Computed values

A (101) slab of cupromolybdite (Cu3Mo2O9) was studied in r2SCAN, where its E_surf equals 0.35 J/m^2.
A (111) slab of Cr5Ge3 (Cc) was studied in r2SCAN, where its E_surf equals 1.31 J/m^2.
A (100) slab of RbCa3Nb4O13 (Pmc2_1) was studied in r2SCAN, where its E_surf equals 0.26 J/m^2.
The (100) surface of CdB2O4 (I-4) was studied in r2SCAN, where its E_surf equals 0.71 J/m^2.
The (310) surface of GaAl2P3 (Cmc21) was studied in r2SCAN, where its E_surf equals 0.87 J/m^2.
Within r2SCAN, a (100) slab of Co2WN3 (Cmc2_1) is found to have an E_surf of 0.82 J/m^2.
Within PBEsol, the (001) surface of PdPtCdSn (Cmcm) is found to have an E_surf of 1.12 J/m^2.
A (132) slab of Na2As7Te12 (C2/m) was studied in r2SCAN (remark: perhaps lowered by a distortion), where its E_surf equals 0.09 J/m^2.
Within r2SCAN, a (10-10) slab of Sr3LuInO6 (R-3c) is found to have an E_surf of 1.18 J/m^2.
Within r2SCAN, a (110) slab of La7YGa8O24 (Pm) is found to have an E_surf of 1.26 J/m^2.
A (10-12) slab of Y4InN3 (P6_3/mmc) was studied in r2SCAN, where its E_surf equals 1.41 J/m^2.
A (311) slab of TiFeIrGa (F-43m) was studied in r2SCAN+rVV10 (remark: may be polar), where its E_surf equals 2.64 J/m^2.
The (10-11) surface of MgNb2O6 (P-31m) was studied in r2SCAN (remark: perhaps lowered by a distortion), where its E_surf equals 0.63 J/m^2.
Within r2SCAN, a (10-10) slab of CaAl2SiC3 (P6_3mc) is found to have an E_surf of 1.57 J/m^2.
Within r2SCAN, a (001) slab of FeBeSi (I4mm) (spin polarization neglected) (remark: may be polar) is found to have an E_surf of 2.54 J/m^2.
The (001) surface of MgB2C2 (Cmce) was studied in PBEsol, where its E_surf equals 1.57 J/m^2.